Simulation summary

intermetallic RhInBi (F-43m), (110) face, 20.5 Å film; r²SCAN; density of states within about 0.2 eV of the Fermi level: 0.458 states/eV per atom
intermetallic CrPd4, film, in (001) orientation,, about 8 Å thick, with Mo for the outermost Cr; r²SCAN (remark: doubtful); density of states within about 0.2 eV of the Fermi level: 0.821 states/eV per atom; spin polarisation near the Fermi level: -9.10 %; largest spin moment on one atom: 3.540 μB